DFT results

ErCl3 in C2/m by r2SCAN → ΔEf -2.63 eV atom⁻¹; vs expt.: ErCl3 (monoclinic, C2/m): formation enthalpy -958 kJ/mol
Fe3Ni2 in I4/mmm by r2SCAN → ΔEf -0.03 eV atom⁻¹
ordered Ta0.25Nb0.75S2 in P-6m2 by vdW-DF-cx → ΔEf -1.13 eV atom⁻¹
Nb4CP3 in P63/mmc by PBEsol → ΔEf -0.99 eV atom⁻¹
SrPb3Mn4S4Br8 in Pm by r2SCAN+U+rVV10 → ΔEf -1.24 eV atom⁻¹
Li8ZrW6N12 in C2/m by r2SCAN → ΔEf -0.92 eV atom⁻¹
CaMgScN2 in P3m1 by r2SCAN → ΔEf -1.26 eV atom⁻¹
PtAu3 in R-3m by r2SCAN → ΔEf 0.01 eV atom⁻¹
FePdSb2Te2 in P21 by r2SCAN → ΔEf -0.18 eV atom⁻¹
AcCdPO in P4/nmm by r2SCAN → ΔEf -1.99 eV atom⁻¹
(CF4)(NOF3) in R3m by r2SCAN+rVV10 → ΔEf -1.31 eV atom⁻¹
CsCl-type CaHg in Pm-3m by r2SCAN+rVV10 → ΔEf -0.61 eV atom⁻¹; vs expt.: formation enthalpy -114 kJ/mol (298 K, Knudsen effusion mass spectrometry)
SnGeTe2 in R3m by r2SCAN → ΔEf -0.13 eV atom⁻¹
Sm3IrO7 in P212121 by r2SCAN → ΔEf -2.87 eV atom⁻¹
Mg7NiO8 in P4/nmm by r2SCAN+U → ΔEf -2.82 eV atom⁻¹
BaFeO3 in P63/mmc by r2SCAN → ΔEf -2.23 eV atom⁻¹
Cs2TlCuSnTe4 in P212121 by r2SCAN → ΔEf -0.65 eV atom⁻¹
chalcopyrite CuAlS2 by r2SCAN → ΔEf -0.98 eV atom⁻¹
MgRhGa in P-3m1 by r2SCAN → ΔEf -0.54 eV atom⁻¹
Re3CO in P-3m1 by r2SCAN → ΔEf -0.53 eV atom⁻¹
Pb2TiVO6 in I4mm by r2SCAN → ΔEf -2.34 eV atom⁻¹
AgBiSnSeS2 in P3m1 by r2SCAN+rVV10 → ΔEf -0.35 eV atom⁻¹
RbAuS in Cmcm by r2SCAN → ΔEf -0.87 eV atom⁻¹
K6NaGeO3(PO4)S in P21 by HSE06 → ΔEf -1.84 eV atom⁻¹
Ca7Pb6La2Ge6Si3O34 in P-6 by r2SCAN → ΔEf -2.51 eV atom⁻¹
Rh2Ir in P63/mmc by PBEsol → ΔEf 0.01 eV atom⁻¹
YRe2AlC in Cmcm by r2SCAN → ΔEf -0.36 eV atom⁻¹
rock salt ThN in Fm-3m by r2SCAN → ΔEf -1.73 eV atom⁻¹; vs expt.: formation enthalpy -391.2 kJ/mol (298 K)
TiSnO4 in Pnc2 by r2SCAN → ΔEf -2.57 eV atom⁻¹
Rh2PdSi in Pnma by r2SCAN → ΔEf -0.52 eV atom⁻¹
TiTa2W3Ru3Sn in P4/nmm by r2SCAN → ΔEf -0.24 eV atom⁻¹
AlSiS3 in C2/m by r2SCAN → ΔEf -0.92 eV atom⁻¹